Computed values

[r2SCAN-D4//rev-vdW-DF2] solid C7H20BNSi (SMILES [BH3-][N+]1([Si](C)(C)C)CCCC1), crystal of discrete molecules packed in P21/c, 4 f.u. in the primitive cell (remark: the same calculation in rev-vdW-DF2 missed its lab check on differences between like compounds; melting and decomposition are ignored): log10 of the vapor pressure in Pa at 25 °C = 1.0, log10 of the vapor pressure in Pa at 50 °C = 2.2, log10 of the vapor pressure in Pa at 100 °C = 4.0, log10 of the vapor pressure in Pa at 150 °C = 5.4, T_sub at a vapor pressure of 1 Torr = 322 K
[PBE0-D4//rev-vdW-DF2] solid Cu4(C3F5O2)4 (C3F5O2 has SMILES O=C([O-])C(F)(F)C(F)(F)F), type: molecular crystal, space group: P-1, Z (primitive): 2, model: ordered (actual crystal disordered) (remark: the same calculation in rev-vdW-DF2 missed its lab check on differences between like compounds; melting and decomposition are ignored; this method overstates metal-organics' vapor pressures, on average over tenfold; the crystal's bond lengths may be wrong, to judge by measurements; a very soft mode may overstate the entropy and pressure): log10 of the vapor pressure in Pa at 100 °C = -0.1
[PBE0-D4//rev-vdW-DF2] Fe3(CO)9Te2 as a crystalline solid, crystal of discrete molecules packed in P-1, 2 f.u. in the primitive cell (remark: the same calculation in rev-vdW-DF2 missed its lab check on differences between like compounds; melting and decomposition are ignored; this method overstates metal-organics' vapor pressures, on average over tenfold): log10 of the vapor pressure in Pa at 25 °C = -4.8, log10 of the vapor pressure in Pa at 50 °C = -3.0, log10 of the vapor pressure in Pa at 100 °C = -0.2, log10 of the vapor pressure in Pa at 150 °C = 1.9, T_sub at a vapor pressure of 1 Torr = 430 K
[PBE0-D4//rev-vdW-DF2] solid Ni(tBu-dad)2, molecular crystal, space group P21/c (remark: the same calculation in rev-vdW-DF2 missed its lab check on differences between like compounds; melting and decomposition are ignored; this method overstates metal-organics' vapor pressures, on average over tenfold): log10 of the vapor pressure in Pa at 25 °C = -0.9, log10 of the vapor pressure in Pa at 125 °C = 3.5, log10 of the vapor pressure in Pa at 175 °C = 4.9, log10 of the vapor pressure in Pa at 225 °C = 6.1, T_sub at a vapor pressure of 1 Torr = 361 K
[PBE0-D4//rev-vdW-DF2] solid Ba(C14H23)2(thf) (C14H23 has SMILES CC(C)c1cc(C(C)C)c(C(C)C)[cH-]1), molecular crystal, SG C2/c, 2 f.u./primitive cell, hypothetical packing modeled on the Sr analog (remark: the same calculation in rev-vdW-DF2 missed its lab check on differences between like compounds; melting and decomposition are ignored; this method overstates metal-organics' vapor pressures, on average over tenfold): log10 of the vapor pressure in Pa at 25 °C = -5.9, log10 of the vapor pressure in Pa at 200 °C = 3.9, log10 of the vapor pressure in Pa at 250 °C = 5.5, log10 of the vapor pressure in Pa at 300 °C = 6.7, T_sub at a vapor pressure of 1 Torr = 428 K
[r2SCAN+rVV10//rev-vdW-DF2] solid Gd(thd)3(bipy), molecular crystal, SG P-1, 2 f.u./primitive cell, hypothetical packing modeled on the Dy analog (remark: the same calculation in rev-vdW-DF2 missed its lab check on differences between like compounds; melting and decomposition are ignored): log10 of the vapor pressure in Pa at 25 °C = -14.2, log10 of the vapor pressure in Pa at 200 °C = -0.5, log10 of the vapor pressure in Pa at 250 °C = 1.7, log10 of the vapor pressure in Pa at 300 °C = 3.5, T_sub at a vapor pressure of 1 Torr = 534 K
[r2SCAN+rVV10//rev-vdW-DF2] solid C9H19BN2 (SMILES [BH3-]c1n(C(C)C)cc[n+]1C(C)C), crystal of discrete molecules packed in P21/c, 4 f.u. in the primitive cell (remark: the same calculation in rev-vdW-DF2 missed its lab check on differences between like compounds; melting and decomposition are ignored; a very soft mode may overstate the entropy and pressure): log10 of the vapor pressure in Pa at 25 °C = -1.8, log10 of the vapor pressure in Pa at 50 °C = -0.3, log10 of the vapor pressure in Pa at 100 °C = 2.1, log10 of the vapor pressure in Pa at 150 °C = 3.9, T_sub at a vapor pressure of 1 Torr = 375 K
[r2SCAN-D4//rev-vdW-DF2] OsF6 as a crystalline solid, molecular crystal, orthorhombic, sp. gr. Pnma, 4 f.u. per unit cell (remark: the same calculation in rev-vdW-DF2 missed its lab check on differences between like compounds; melting and decomposition are ignored; the crystal's vibrations may need more k-points; the crystal's electronic state is unsure; a free molecule's electronic state is unsure): log10 of the vapor pressure in Pa at -125 °C = -0.5, log10 of the vapor pressure in Pa at -75 °C = 3.1, log10 of the vapor pressure in Pa at -25 °C = 5.2, log10 of the vapor pressure in Pa at 25 °C = 6.6, T_sub at a vapor pressure of 1 Torr = 182 K
[r2SCAN-D4//rev-vdW-DF2] solid C3H9B3Cl9N3Si3 (SMILES Cl[Si](Cl)(Cl)CB1NB(C[Si](Cl)(Cl)Cl)NB(C[Si](Cl)(Cl)Cl)N1), crystal of discrete molecules packed in R3c, 2 f.u. in the primitive cell (remark: the same calculation in rev-vdW-DF2 missed its lab check on differences between like compounds; melting and decomposition are ignored): log10 of the vapor pressure in Pa at 25 °C = -4.8, log10 of the vapor pressure in Pa at 150 °C = 2.0, log10 of the vapor pressure in Pa at 200 °C = 3.8, log10 of the vapor pressure in Pa at 250 °C = 5.1, T_sub at a vapor pressure of 1 Torr = 425 K
[r2SCAN+rVV10//rev-vdW-DF2] solid Cr(C13H15)2 (C13H15 has SMILES CC(C)(C)[c-]1ccc2ccccc21), crystal of discrete molecules packed in P21/c, 2 f.u. in the primitive cell (remark: the same calculation in rev-vdW-DF2 missed its lab check on differences between like compounds; melting and decomposition are ignored): log10 of the vapor pressure in Pa at 25 °C = -7.8, log10 of the vapor pressure in Pa at 150 °C = -0.3, log10 of the vapor pressure in Pa at 200 °C = 1.5, log10 of the vapor pressure in Pa at 250 °C = 3.0, T_sub at a vapor pressure of 1 Torr = 491 K
[r2SCAN-D4//rev-vdW-DF2] solid Ga2(C6H14NO)2(Me)4 (C6H14NO has SMILES CC(C)N([O-])C(C)C), molecular crystal, space group P-1, 1 formula unit per primitive cell, hypothetical packing copied from the Al analogue (remark: the same calculation in rev-vdW-DF2 missed its lab check on differences between like compounds; melting and decomposition are ignored; this method overstates metal-organics' vapor pressures, on average over tenfold): log10 of the vapor pressure in Pa at 25 °C = -1.9, log10 of the vapor pressure in Pa at 100 °C = 2.1, log10 of the vapor pressure in Pa at 150 °C = 3.9, log10 of the vapor pressure in Pa at 200 °C = 5.3, T_sub at a vapor pressure of 1 Torr = 374 K
[PBE0-D4//rev-vdW-DF2] solid Er(iPr-guan)3, molecular crystal, space group P-1, 2 formula units per primitive cell (remark: the same calculation in rev-vdW-DF2 missed its lab check on differences between like compounds; melting and decomposition are ignored; this method overstates metal-organics' vapor pressures, on average over tenfold): log10 of the vapor pressure in Pa at 25 °C = -1.8, log10 of the vapor pressure in Pa at 150 °C = 4.1, log10 of the vapor pressure in Pa at 200 °C = 5.6, log10 of the vapor pressure in Pa at 250 °C = 6.8, T_sub at a vapor pressure of 1 Torr = 371 K
[r2SCAN+rVV10//rev-vdW-DF2] SbBr3 as a crystalline solid, molecular crystal, orthorhombic, sp. gr. Pnma, 4 f.u. per unit cell (remark: the same calculation in rev-vdW-DF2 missed its lab check on differences between like compounds; melting and decomposition are ignored; the crystal's vibrations may need more k-points): log10 of the vapor pressure in Pa at 25 °C = 0.4, log10 of the vapor pressure in Pa at 50 °C = 1.5, log10 of the vapor pressure in Pa at 100 °C = 3.2, log10 of the vapor pressure in Pa at 150 °C = 4.4, T_sub at a vapor pressure of 1 Torr = 340 K
[r2SCAN+rVV10//rev-vdW-DF2] solid Hf(C8H13O3)2(OiPr)2 (C8H13O3 has SMILES CC([O-])=CC(=O)OC(C)(C)C), crystal of discrete molecules packed in C2/c, 2 f.u. in the primitive cell (remark: the same calculation in rev-vdW-DF2 missed its lab check on differences between like compounds; melting and decomposition are ignored): log10 of the vapor pressure in Pa at 100 °C = -0.3, log10 of the vapor pressure in Pa at 150 °C = 2.0